Relaxed structures from a DFT study of the etch step (*N)SiF3 + HF(g) + HF(g) → *NH + HF(g) + SiF4(g) (HF breaking the last Si-N back bond, with a second HF as the proton's relay; once the site has reacted with 2 HF) on amorphous Si3N4 with 4.3 NH2 and 4.3 NH per nm²

They can include metastable forms, forms that only their symmetry keeps from distorting, and reference structures, such as a clean host or a free molecule. Many lattices were held, and may come from another functional. Learned potentials proposed many of the starting structures, and made any amorphous part.

A slab (3 F, 28 H, 45 N and 31 Si atoms), relaxed in r2SCAN+rVV10 with the first 39 atoms held:
107
Lattice="10.7284 0 0 0.5929 10.8538 0 0 0 27.5" pbc="T T F"
H 2.188 4.547 6
H 5.754 2.33 6.18
H 10.494 4.261 6.169
H 3.997 7.335 6.398
H 6.981 8.052 6.417
H 3.483 2.948 6.589
H 6.258 10.457 6.727
H 5.228 4.859 6.786
Si 1.007 4.577 6.898
H 1.956 8.568 7.009
H 10.335 1.802 7.178
N 3.734 6.919 7.282
Si 5.192 1.868 7.478
N 3.711 2.662 7.536
N 8.811 6.255 7.483
H 2.967 10.382 7.474
N 5.474 0.144 7.553
H 8.732 0.884 7.605
H 11.187 8.916 7.608
N 0.959 6.191 7.706
Si 7.428 7.49 7.714
N 8.138 0.096 7.828
Si 4.791 5.75 7.882
Si 2.231 7.385 7.867
N 10.335 8.554 8.019
N 1.193 3.546 8.275
Si 10.277 6.88 8.401
N 3.258 10.443 8.433
Si 10.619 2.415 8.501
N 6.178 6.616 8.522
Si 6.697 0.455 8.707
N 6.376 2.136 8.839
Si 2.889 3.427 8.774
Si 9.291 9.658 8.783
Si 8.696 4.95 8.914
N 7.897 8.588 8.904
N 9.094 3.269 8.985
N 3.942 4.813 9.137
N 2.371 7.853 9.543
Si 2.24 0.794 9.611
N 0.531 1.147 9.566
Si 3.464 9.259 9.64
Si 7.522 3.033 9.781
N 9.793 5.95 9.779
N 7.258 4.74 9.876
N 3.086 2.245 10.008
N 4.963 8.64 9.998
Si 6.621 8.937 10.02
Si 6.393 6.192 10.212
N 9.641 10.548 10.286
N 7.077 10.55 10.362
Si 3.929 5.034 10.837
N 3.352 10.559 10.82
Si 10.516 0.267 10.908
Si 1.995 7.062 11.101
N 6.891 7.63 11.145
N 4.991 6.237 11.239
N 8.029 2.489 11.332
N 2.327 5.334 11.309
Si 10.057 5.745 11.438
Si 8.425 10.389 11.486
N 4.636 3.702 11.626
Si 4.77 7.92 11.631
N 0.909 9.668 11.629
Si 3.574 2.409 11.666
N 0.392 7.054 11.67
N 10.567 4.136 11.839
H 7.23 2.424 11.958
N 3.045 8.004 12.157
N 8.904 8.82 12.223
N 10.486 1.359 12.274
Si 9.504 2.802 12.259
Si 10.566 8.529 12.346
Si 4.137 10.593 12.344
Si 1.465 4.29 12.436
H 5.106 3.988 12.475
N 8.737 6.042 12.488
Si 7.87 7.493 12.542
N 4.425 1.184 12.552
N 2.157 2.693 12.596
N 5.162 9.257 12.71
H 6.109 9.606 12.835
Si 2.012 9.272 12.904
N 7.545 0.264 13.009
H 8.59 5.335 13.197
H 7.723 1.22 13.278
Si 1.203 1.394 13.271
N 2.757 10.743 13.398
H 8.494 10.523 13.747
N 8.839 3.034 13.83
N 0.716 8.658 13.863
H 7.926 3.418 14.007
N 1.49 5.1 13.957
N 6.985 7.426 14.001
Si 4.893 1.546 14.124
F 5.99 2.696 14.123
H 2.273 5.724 14.111
H 6.26 8.087 14.243
H 0.805 7.842 14.456
H 9.473 3.134 14.61
N 0.692 1.909 14.837
H 1.338 4.522 14.774
H 7.465 7.089 14.823
F 5.43 0.321 14.949
F 3.766 2.162 15.054
H 10.713 1.308 15.248
H 1.462 1.984 15.493

A slab (5 F, 30 H, 45 N and 31 Si atoms), relaxed in r2SCAN+rVV10 with the first 39 atoms held:
111
Lattice="10.7284 0 0 0.5929 10.8538 0 0 0 27.5" pbc="T T F"
H 2.188 4.547 6
H 5.754 2.33 6.18
H 10.494 4.261 6.169
H 3.997 7.335 6.398
H 6.981 8.052 6.417
H 3.483 2.948 6.589
H 6.258 10.457 6.727
H 5.228 4.859 6.786
Si 1.007 4.577 6.898
H 1.956 8.568 7.009
H 10.335 1.802 7.178
N 3.734 6.919 7.282
Si 5.192 1.868 7.478
N 3.711 2.662 7.536
N 8.811 6.255 7.483
H 2.967 10.382 7.474
N 5.474 0.144 7.553
H 8.732 0.884 7.605
H 11.187 8.916 7.608
N 0.959 6.191 7.706
Si 7.428 7.49 7.714
N 8.138 0.096 7.828
Si 4.791 5.75 7.882
Si 2.231 7.385 7.867
N 10.335 8.554 8.019
N 1.193 3.546 8.275
Si 10.277 6.88 8.401
N 3.258 10.443 8.433
Si 10.619 2.415 8.501
N 6.178 6.616 8.522
Si 6.697 0.455 8.707
N 6.376 2.136 8.839
Si 2.889 3.427 8.774
Si 9.291 9.658 8.783
Si 8.696 4.95 8.914
N 7.897 8.588 8.904
N 9.094 3.269 8.985
N 3.942 4.813 9.137
N 2.371 7.853 9.543
Si 2.221 0.791 9.614
N 0.513 1.14 9.572
Si 3.452 9.252 9.641
Si 7.521 3.03 9.792
N 9.799 5.948 9.777
N 7.262 4.742 9.873
N 3.052 2.244 9.996
N 4.961 8.663 9.997
Si 6.62 8.947 10.004
Si 6.41 6.192 10.21
N 7.077 10.549 10.341
N 9.628 10.528 10.307
Si 3.957 5.026 10.843
Si 10.487 0.279 10.911
N 3.282 10.54 10.857
Si 2.01 7.04 11.086
N 5.01 6.237 11.222
N 6.88 7.656 11.155
N 8.018 2.503 11.348
N 2.348 5.33 11.303
Si 10.054 5.762 11.442
Si 8.389 10.362 11.504
Si 3.6 2.413 11.629
N 4.646 3.706 11.622
N 0.404 7.071 11.645
Si 4.835 7.908 11.619
N 0.916 9.706 11.663
N 10.577 4.152 11.856
H 7.233 2.532 12.005
N 3.087 7.986 12.121
N 4.469 1.164 12.334
N 10.454 1.375 12.285
Si 9.463 2.85 12.285
N 8.927 8.815 12.255
Si 4.267 10.595 12.253
Si 1.472 4.314 12.429
Si 10.582 8.528 12.367
H 5.165 3.863 12.484
N 8.74 6.049 12.489
N 2.18 2.712 12.588
Si 7.875 7.494 12.562
N 5.199 9.248 12.704
Si 2.056 9.204 12.828
H 6.145 9.598 12.881
N 7.357 0.192 12.982
H 5.092 1.539 13.073
H 8.526 5.267 13.115
H 6.945 1.098 13.163
Si 1.155 1.512 13.232
N 2.813 10.707 13.492
N 8.794 3.307 13.79
H 8.395 10.686 13.814
F 6.101 2.57 13.854
N 1.49 5.147 13.939
N 0.808 8.612 13.853
H 7.852 2.999 14.033
N 6.965 7.404 13.996
H 2.395 5.481 14.251
H 6.286 8.077 14.315
H 0.921 7.752 14.38
H 9.394 3.337 14.601
H 1.004 4.713 14.713
N 0.736 1.968 14.814
H 7.329 6.848 14.755
H 6.423 1.861 15.079
Si 3.251 10.574 15.183
H 10.742 1.481 15.327
H 1.426 2.378 15.428
F 4.081 9.259 15.4
F 3.533 0.96 15.573
F 6.775 1.322 15.81
F 2.044 10.458 16.175

A slab (5 F, 30 H, 45 N and 31 Si atoms), relaxed in r2SCAN+rVV10 with the first 39 atoms held:
111
Lattice="10.7284 0 0 0.5929 10.8538 0 0 0 27.5" pbc="T T F"
H 2.188 4.547 6
H 5.754 2.33 6.18
H 10.494 4.261 6.169
H 3.997 7.335 6.398
H 6.981 8.052 6.417
H 3.483 2.948 6.589
H 6.258 10.457 6.727
H 5.228 4.859 6.786
Si 1.007 4.577 6.898
H 1.956 8.568 7.009
H 10.335 1.802 7.178
N 3.734 6.919 7.282
Si 5.192 1.868 7.478
N 3.711 2.662 7.536
N 8.811 6.255 7.483
H 2.967 10.382 7.474
N 5.474 0.144 7.553
H 8.732 0.884 7.605
H 11.187 8.916 7.608
N 0.959 6.191 7.706
Si 7.428 7.49 7.714
N 8.138 0.096 7.828
Si 4.791 5.75 7.882
Si 2.231 7.385 7.867
N 10.335 8.554 8.019
N 1.193 3.546 8.275
Si 10.277 6.88 8.401
N 3.258 10.443 8.433
Si 10.619 2.415 8.501
N 6.178 6.616 8.522
Si 6.697 0.455 8.707
N 6.376 2.136 8.839
Si 2.889 3.427 8.774
Si 9.291 9.658 8.783
Si 8.696 4.95 8.914
N 7.897 8.588 8.904
N 9.094 3.269 8.985
N 3.942 4.813 9.137
N 2.371 7.853 9.543
Si 2.226 0.791 9.617
N 0.517 1.143 9.574
Si 3.449 9.258 9.646
Si 7.525 3.03 9.78
N 9.802 5.941 9.78
N 7.26 4.739 9.876
N 3.058 2.25 9.994
N 4.956 8.658 9.993
Si 6.616 8.94 10.007
Si 6.405 6.193 10.211
N 7.084 10.543 10.339
N 9.64 10.525 10.306
Si 3.931 5.048 10.835
Si 10.505 0.268 10.918
N 3.288 10.546 10.857
Si 1.991 7.062 11.095
N 6.894 7.643 11.142
N 4.998 6.245 11.223
N 8.03 2.491 11.335
N 2.323 5.342 11.294
Si 10.051 5.758 11.451
Si 8.397 10.356 11.491
Si 3.592 2.423 11.622
N 4.629 3.734 11.646
Si 4.796 7.915 11.62
N 0.388 7.072 11.662
N 0.929 9.699 11.675
N 10.574 4.148 11.883
H 7.237 2.58 11.967
N 3.061 7.996 12.142
N 4.509 1.16 12.244
N 10.468 1.366 12.289
Si 9.482 2.829 12.279
N 8.919 8.825 12.263
Si 4.242 10.598 12.288
Si 1.484 4.311 12.447
Si 10.578 8.534 12.38
N 8.734 6.052 12.495
N 2.188 2.701 12.598
H 4.999 4.013 12.55
Si 7.865 7.497 12.557
N 5.184 9.234 12.691
Si 2.05 9.24 12.896
H 6.122 9.562 12.917
N 7.372 0.204 12.977
H 6.963 1.105 13.131
H 5.021 1.443 13.068
H 8.484 5.273 13.106
Si 1.175 1.483 13.264
N 2.864 10.734 13.52
N 8.782 3.272 13.794
H 8.426 10.7 13.8
N 1.565 5.136 13.946
N 0.762 8.66 13.863
N 6.957 7.409 13.993
H 2.281 5.84 14.065
H 8.015 2.739 14.187
H 6.221 8.036 14.284
H 9.458 3.458 14.525
H 0.828 7.937 14.566
F 4.46 0.126 14.814
N 0.688 2.025 14.806
F 5.855 2.165 14.768
H 1.391 4.637 14.806
H 7.365 6.924 14.779
H 5.307 1.414 15
H 10.741 1.433 15.277
Si 3.444 10.582 15.304
H 1.434 2.217 15.466
F 3.962 9.1 15.631
F 1.945 10.278 15.863
F 2.976 1.032 16.261

A slab (5 F, 30 H, 45 N and 31 Si atoms), relaxed in r2SCAN+rVV10 with the first 39 atoms held:
111
Lattice="10.7284 0 0 0.5929 10.8538 0 0 0 27.5" pbc="T T F"
H 2.188 4.547 6
H 5.754 2.33 6.18
H 10.494 4.261 6.169
H 3.997 7.335 6.398
H 6.981 8.052 6.417
H 3.483 2.948 6.589
H 6.258 10.457 6.727
H 5.228 4.859 6.786
Si 1.007 4.577 6.898
H 1.956 8.568 7.009
H 10.335 1.802 7.178
N 3.734 6.919 7.282
Si 5.192 1.868 7.478
N 3.711 2.662 7.536
N 8.811 6.255 7.483
H 2.967 10.382 7.474
N 5.474 0.144 7.553
H 8.732 0.884 7.605
H 11.187 8.916 7.608
N 0.959 6.191 7.706
Si 7.428 7.49 7.714
N 8.138 0.096 7.828
Si 4.791 5.75 7.882
Si 2.231 7.385 7.867
N 10.335 8.554 8.019
N 1.193 3.546 8.275
Si 10.277 6.88 8.401
N 3.258 10.443 8.433
Si 10.619 2.415 8.501
N 6.178 6.616 8.522
Si 6.697 0.455 8.707
N 6.376 2.136 8.839
Si 2.889 3.427 8.774
Si 9.291 9.658 8.783
Si 8.696 4.95 8.914
N 7.897 8.588 8.904
N 9.094 3.269 8.985
N 3.942 4.813 9.137
N 2.371 7.853 9.543
Si 2.236 0.795 9.614
N 0.524 1.142 9.57
Si 3.459 9.261 9.64
Si 7.524 3.035 9.784
N 9.793 5.957 9.783
N 7.252 4.741 9.865
N 3.081 2.248 10.014
N 4.955 8.628 9.999
Si 6.612 8.928 10.007
Si 6.396 6.191 10.211
N 7.059 10.54 10.343
N 9.627 10.546 10.293
Si 3.921 5.048 10.84
N 3.355 10.561 10.819
Si 10.505 0.262 10.916
Si 1.977 7.066 11.103
N 6.932 7.62 11.123
N 2.31 5.342 11.282
N 4.999 6.246 11.255
N 8.018 2.568 11.366
Si 10.048 5.742 11.445
Si 8.396 10.367 11.476
N 4.613 3.716 11.645
Si 4.729 7.93 11.629
N 0.911 9.655 11.621
Si 3.555 2.416 11.678
N 11.11 7.048 11.719
N 10.579 4.148 11.849
H 7.259 2.827 11.998
N 3.031 8.011 12.155
N 10.456 1.353 12.278
Si 9.509 2.826 12.274
N 8.911 8.843 12.27
Si 4.137 10.602 12.346
Si 1.481 4.296 12.447
Si 10.569 8.541 12.382
H 5.025 4.011 12.523
N 8.712 6.021 12.49
Si 7.907 7.495 12.507
N 4.412 1.198 12.57
N 2.135 2.69 12.606
N 5.166 9.256 12.702
H 6.113 9.633 12.77
N 7.359 0.27 12.919
H 7.048 1.22 12.865
Si 2.016 9.29 12.913
H 8.559 5.273 13.172
Si 1.175 1.394 13.291
N 2.761 10.754 13.397
H 7.918 0.103 13.753
N 8.881 3.291 13.821
N 0.72 8.719 13.871
N 1.682 5.028 13.977
H 1.494 6.014 14.089
N 7.134 7.564 14.099
Si 4.822 1.545 14.169
F 5.985 2.632 14.188
H 6.324 8.181 14.177
H 8.191 2.689 14.254
H 6.855 6.651 14.449
H 9.628 3.421 14.498
H 0.681 8.152 14.703
H 1.449 4.499 14.806
N 0.647 1.861 14.853
F 5.305 0.287 14.974
H 8.118 8.069 14.981
F 3.701 2.203 15.066
H 10.599 1.305 15.206
F 9.423 10.829 15.441
H 9.256 9.881 15.53
H 1.382 1.877 15.551
F 8.887 8.426 15.615

A slab (5 F, 30 H, 45 N and 31 Si atoms), relaxed in r2SCAN+rVV10 with the first 39 atoms held:
111
Lattice="10.7284 0 0 0.5929 10.8538 0 0 0 27.5" pbc="T T F"
H 2.188 4.547 6
H 5.754 2.33 6.18
H 10.494 4.261 6.169
H 3.997 7.335 6.398
H 6.981 8.052 6.417
H 3.483 2.948 6.589
H 6.258 10.457 6.727
H 5.228 4.859 6.786
Si 1.007 4.577 6.898
H 1.956 8.568 7.009
H 10.335 1.802 7.178
N 3.734 6.919 7.282
Si 5.192 1.868 7.478
N 3.711 2.662 7.536
N 8.811 6.255 7.483
H 2.967 10.382 7.474
N 5.474 0.144 7.553
H 8.732 0.884 7.605
H 11.187 8.916 7.608
N 0.959 6.191 7.706
Si 7.428 7.49 7.714
N 8.138 0.096 7.828
Si 4.791 5.75 7.882
Si 2.231 7.385 7.867
N 10.335 8.554 8.019
N 1.193 3.546 8.275
Si 10.277 6.88 8.401
N 3.258 10.443 8.433
Si 10.619 2.415 8.501
N 6.178 6.616 8.522
Si 6.697 0.455 8.707
N 6.376 2.136 8.839
Si 2.889 3.427 8.774
Si 9.291 9.658 8.783
Si 8.696 4.95 8.914
N 7.897 8.588 8.904
N 9.094 3.269 8.985
N 3.942 4.813 9.137
N 2.371 7.853 9.543
Si 2.235 0.795 9.611
N 0.525 1.148 9.573
Si 3.455 9.258 9.645
Si 7.524 3.035 9.786
N 9.796 5.95 9.779
N 7.254 4.741 9.869
N 3.086 2.244 10.009
N 4.954 8.643 9.997
Si 6.611 8.936 10.009
Si 6.396 6.194 10.213
N 7.066 10.547 10.349
N 9.63 10.55 10.29
Si 3.926 5.04 10.835
N 3.335 10.565 10.833
Si 10.503 0.268 10.913
Si 1.99 7.061 11.092
N 6.882 7.642 11.146
N 4.994 6.235 11.235
N 2.32 5.339 11.286
N 8.017 2.557 11.372
Si 10.051 5.756 11.446
Si 8.403 10.355 11.476
N 4.621 3.71 11.642
Si 4.781 7.916 11.632
N 0.907 9.674 11.634
Si 3.563 2.415 11.668
N 0.392 7.06 11.681
N 10.586 4.157 11.855
H 7.248 2.804 11.997
N 3.048 8.004 12.133
N 8.899 8.82 12.239
N 10.453 1.364 12.28
Si 9.509 2.844 12.271
Si 4.159 10.593 12.331
Si 1.484 4.31 12.45
Si 10.56 8.532 12.364
H 5.054 4.015 12.506
N 8.727 6.044 12.486
N 4.416 1.194 12.56
N 2.14 2.69 12.59
Si 7.857 7.488 12.554
N 5.164 9.26 12.706
Si 2.018 9.242 12.891
H 6.109 9.594 12.885
N 7.451 0.256 12.954
H 7.305 1.244 13.02
H 8.513 5.277 13.125
Si 1.17 1.418 13.266
N 2.763 10.734 13.418
N 8.9 3.315 13.819
H 8.518 10.734 13.763
N 0.717 8.683 13.865
N 1.599 5.082 13.97
N 6.96 7.412 13.994
Si 4.889 1.566 14.132
F 6.051 2.651 14.114
H 2.158 5.918 14.076
H 8.184 2.779 14.29
H 6.2 8.014 14.27
H 9.632 3.539 14.484
H 0.814 7.93 14.534
N 0.715 1.889 14.849
H 1.619 4.52 14.809
H 7.339 6.896 14.774
H 3.042 10.544 14.856
F 5.39 0.327 14.952
F 3.778 2.24 15.03
H 10.678 1.365 15.258
F 3.254 7.882 15.347
H 1.476 1.918 15.519
H 3.281 8.78 15.676
F 3.23 10.317 15.841

A slab (5 F, 30 H, 45 N and 31 Si atoms), relaxed in r2SCAN+rVV10 with the first 39 atoms held:
111
Lattice="10.7284 0 0 0.5929 10.8538 0 0 0 27.5" pbc="T T F"
H 2.188 4.547 6
H 5.754 2.33 6.18
H 10.494 4.261 6.169
H 3.997 7.335 6.398
H 6.981 8.052 6.417
H 3.483 2.948 6.589
H 6.258 10.457 6.727
H 5.228 4.859 6.786
Si 1.007 4.577 6.898
H 1.956 8.568 7.009
H 10.335 1.802 7.178
N 3.734 6.919 7.282
Si 5.192 1.868 7.478
N 3.711 2.662 7.536
N 8.811 6.255 7.483
H 2.967 10.382 7.474
N 5.474 0.144 7.553
H 8.732 0.884 7.605
H 11.187 8.916 7.608
N 0.959 6.191 7.706
Si 7.428 7.49 7.714
N 8.138 0.096 7.828
Si 4.791 5.75 7.882
Si 2.231 7.385 7.867
N 10.335 8.554 8.019
N 1.193 3.546 8.275
Si 10.277 6.88 8.401
N 3.258 10.443 8.433
Si 10.619 2.415 8.501
N 6.178 6.616 8.522
Si 6.697 0.455 8.707
N 6.376 2.136 8.839
Si 2.889 3.427 8.774
Si 9.291 9.658 8.783
Si 8.696 4.95 8.914
N 7.897 8.588 8.904
N 9.094 3.269 8.985
N 3.942 4.813 9.137
N 2.371 7.853 9.543
Si 2.233 0.797 9.606
N 0.523 1.144 9.572
Si 3.456 9.26 9.641
Si 7.525 3.035 9.788
N 9.797 5.952 9.776
N 7.25 4.739 9.859
N 3.083 2.246 10.007
N 4.957 8.648 10.021
Si 6.618 8.929 10.015
Si 6.404 6.194 10.217
N 9.629 10.548 10.293
N 7.064 10.543 10.354
Si 3.922 5.043 10.836
N 3.348 10.562 10.811
Si 10.505 0.266 10.921
Si 1.98 7.065 11.105
N 5 6.234 11.248
N 6.898 7.639 11.152
N 2.318 5.344 11.293
N 8.016 2.563 11.377
Si 10.038 5.743 11.439
Si 8.404 10.357 11.479
N 4.615 3.712 11.64
Si 4.76 7.912 11.63
N 0.906 9.661 11.632
Si 3.552 2.419 11.668
N 11.108 7.047 11.703
N 10.584 4.152 11.848
H 7.252 2.824 12.002
N 3.04 8.006 12.155
N 10.454 1.36 12.285
Si 9.512 2.837 12.277
N 8.906 8.832 12.264
Si 4.115 10.625 12.328
N 8.668 5.997 12.429
Si 10.566 8.531 12.375
H 5.046 4.008 12.508
Si 1.479 4.301 12.45
N 4.415 1.198 12.55
N 2.132 2.687 12.592
Si 7.891 7.49 12.56
N 5.126 9.257 12.76
Si 2.011 9.28 12.919
H 6.083 9.597 12.868
N 7.416 0.252 12.953
H 7.223 1.234 12.986
H 8.595 5.313 13.185
Si 1.178 1.395 13.292
N 2.754 10.756 13.382
N 8.917 3.306 13.831
H 8.545 10.798 13.753
N 0.716 8.695 13.877
N 1.578 5.053 13.982
Si 4.847 1.568 14.139
F 6.047 2.617 14.128
H 2.077 5.925 14.083
N 7.143 7.51 14.082
H 4.653 8.872 14.13
H 8.195 2.776 14.299
H 9.654 3.517 14.498
H 6.72 6.682 14.474
H 0.765 7.981 14.591
H 6.843 8.331 14.581
H 1.658 4.472 14.805
F 5.319 0.308 14.95
N 0.708 1.852 14.876
F 3.758 2.292 15.015
F 4.258 8.627 15.04
H 10.59 1.397 15.201
H 1.434 1.664 15.563
H 3.673 9.907 15.909
F 3.362 10.621 16.441

A slab (5 F, 30 H, 45 N and 31 Si atoms), relaxed in r2SCAN+rVV10 with the first 39 atoms held:
111
Lattice="10.7284 0 0 0.5929 10.8538 0 0 0 27.5" pbc="T T F"
H 2.188 4.547 6
H 5.754 2.33 6.18
H 10.494 4.261 6.169
H 3.997 7.335 6.398
H 6.981 8.052 6.417
H 3.483 2.948 6.589
H 6.258 10.457 6.727
H 5.228 4.859 6.786
Si 1.007 4.577 6.898
H 1.956 8.568 7.009
H 10.335 1.802 7.178
N 3.734 6.919 7.282
Si 5.192 1.868 7.478
N 3.711 2.662 7.536
N 8.811 6.255 7.483
H 2.967 10.382 7.474
N 5.474 0.144 7.553
H 8.732 0.884 7.605
H 11.187 8.916 7.608
N 0.959 6.191 7.706
Si 7.428 7.49 7.714
N 8.138 0.096 7.828
Si 4.791 5.75 7.882
Si 2.231 7.385 7.867
N 10.335 8.554 8.019
N 1.193 3.546 8.275
Si 10.277 6.88 8.401
N 3.258 10.443 8.433
Si 10.619 2.415 8.501
N 6.178 6.616 8.522
Si 6.697 0.455 8.707
N 6.376 2.136 8.839
Si 2.889 3.427 8.774
Si 9.291 9.658 8.783
Si 8.696 4.95 8.914
N 7.897 8.588 8.904
N 9.094 3.269 8.985
N 3.942 4.813 9.137
N 2.371 7.853 9.543
Si 2.221 0.791 9.614
N 0.513 1.14 9.573
Si 3.452 9.252 9.642
Si 7.522 3.03 9.793
N 9.798 5.948 9.777
N 7.263 4.742 9.874
N 3.053 2.244 9.996
N 4.961 8.664 9.998
Si 6.62 8.947 10.004
Si 6.41 6.192 10.21
N 7.076 10.55 10.34
N 9.627 10.529 10.307
Si 3.958 5.025 10.843
Si 10.487 0.279 10.911
N 3.281 10.54 10.857
Si 2.011 7.039 11.086
N 5.01 6.237 11.222
N 6.879 7.656 11.156
N 8.019 2.503 11.349
N 2.349 5.329 11.303
Si 10.054 5.761 11.442
Si 8.389 10.362 11.504
Si 3.6 2.413 11.629
N 4.649 3.705 11.621
N 0.405 7.069 11.647
Si 4.834 7.908 11.621
N 0.914 9.703 11.66
N 10.577 4.151 11.856
H 7.235 2.531 12.006
N 3.087 7.985 12.121
N 4.466 1.164 12.336
N 10.457 1.374 12.287
Si 9.465 2.848 12.287
N 8.925 8.814 12.255
Si 4.264 10.596 12.256
Si 1.471 4.315 12.429
Si 10.58 8.526 12.366
H 5.165 3.862 12.485
N 8.74 6.048 12.489
N 2.182 2.714 12.588
Si 7.873 7.492 12.563
N 5.198 9.25 12.708
Si 2.054 9.201 12.824
H 6.144 9.602 12.877
N 7.353 0.189 12.982
H 5.09 1.538 13.076
H 8.529 5.267 13.118
H 6.943 1.096 13.164
Si 1.16 1.512 13.233
N 2.807 10.704 13.491
N 8.797 3.299 13.794
H 8.387 10.682 13.817
F 6.102 2.566 13.859
N 1.484 5.152 13.935
N 0.806 8.613 13.852
H 7.85 2.998 14.028
N 6.96 7.399 13.993
H 2.382 5.497 14.254
H 6.277 8.068 14.311
H 0.92 7.753 14.38
H 9.394 3.308 14.607
H 0.981 4.736 14.708
N 0.749 1.98 14.815
H 7.32 6.839 14.752
H 6.421 1.836 15.075
Si 3.235 10.526 15.18
H 10.782 1.476 15.348
H 1.448 2.403 15.41
F 3.966 9.148 15.37
F 3.598 0.845 15.58
F 6.763 1.28 15.798
F 2.027 10.483 16.178

A slab (29 H, 45 N and 30 Si atoms), relaxed in r2SCAN+rVV10 with the first 39 atoms held:
104
Lattice="10.7284 0 0 0.5929 10.8538 0 0 0 27.5" pbc="T T F"
H 2.188 4.547 6
H 5.754 2.33 6.18
H 10.494 4.261 6.169
H 3.997 7.335 6.398
H 6.981 8.052 6.417
H 3.483 2.948 6.589
H 6.258 10.457 6.727
H 5.228 4.859 6.786
Si 1.007 4.577 6.898
H 1.956 8.568 7.009
H 10.335 1.802 7.178
N 3.734 6.919 7.282
Si 5.192 1.868 7.478
N 3.711 2.662 7.536
N 8.811 6.255 7.483
H 2.967 10.382 7.474
N 5.474 0.144 7.553
H 8.732 0.884 7.605
H 11.187 8.916 7.608
N 0.959 6.191 7.706
Si 7.428 7.49 7.714
N 8.138 0.096 7.828
Si 4.791 5.75 7.882
Si 2.231 7.385 7.867
N 10.335 8.554 8.019
N 1.193 3.546 8.275
Si 10.277 6.88 8.401
N 3.258 10.443 8.433
Si 10.619 2.415 8.501
N 6.178 6.616 8.522
Si 6.697 0.455 8.707
N 6.376 2.136 8.839
Si 2.889 3.427 8.774
Si 9.291 9.658 8.783
Si 8.696 4.95 8.914
N 7.897 8.588 8.904
N 9.094 3.269 8.985
N 3.942 4.813 9.137
N 2.371 7.853 9.543
Si 2.23 0.789 9.617
N 0.517 1.139 9.572
Si 3.46 9.259 9.639
Si 7.525 3.032 9.783
N 9.801 5.944 9.783
N 7.26 4.742 9.88
N 3.065 2.249 10.01
N 4.956 8.635 10.004
Si 6.611 8.929 10.005
Si 6.402 6.196 10.215
N 7.063 10.54 10.337
N 9.626 10.527 10.31
Si 3.932 5.047 10.837
N 3.341 10.55 10.822
Si 10.503 0.262 10.919
Si 1.985 7.067 11.103
N 6.917 7.638 11.139
N 4.999 6.246 11.241
N 8.071 2.478 11.306
N 2.326 5.342 11.31
Si 10.05 5.749 11.452
Si 8.386 10.348 11.485
N 4.632 3.717 11.625
Si 4.755 7.922 11.635
N 0.908 9.671 11.648
Si 3.582 2.416 11.654
N 11.112 7.06 11.683
N 10.575 4.145 11.878
H 7.321 2.315 11.968
N 3.039 8 12.163
N 10.487 1.353 12.291
Si 9.511 2.805 12.258
N 8.912 8.843 12.298
Si 4.147 10.601 12.343
N 4.466 1.173 12.444
Si 10.573 8.532 12.378
H 5.113 3.986 12.474
Si 1.481 4.3 12.454
N 8.74 6.049 12.509
N 2.182 2.701 12.631
Si 7.871 7.495 12.555
N 5.157 9.248 12.722
H 6.402 0.802 12.842
H 6.112 9.593 12.781
N 7.292 0.314 12.901
Si 2.024 9.281 12.911
H 8.465 5.267 13.102
Si 1.214 1.396 13.275
H 4.521 1.476 13.418
N 2.775 10.752 13.408
N 8.8 3.205 13.793
H 8.053 10.705 13.781
N 0.741 8.659 13.885
N 1.532 5.121 13.97
N 6.954 7.412 13.993
H 8.176 2.487 14.147
H 2.275 5.797 14.089
H 6.2 8.039 14.229
H 9.49 3.403 14.51
H 0.839 7.833 14.463
N 0.706 1.908 14.849
H 1.415 4.56 14.802
H 7.369 6.972 14.8
H 10.685 1.343 15.235
H 1.457 1.927 15.531
